First-principles data

1. ScCu4In (No. 216), uniaxial strain ∥ [001]: +1.6%: PBEsol lowest q = 0 optical phonon frequency ν_opt (minus sign if imaginary) 102.6 1/cm